Crystal & Space group & Theory & Remark & Formation energy [eV/atom] \\
\hline
MoTiNa$_{2}$O$_{6}$ & R3, #146 & DFT-PBE & doubtful: it includes the strain energy of another functional's geometry & -2.29 \\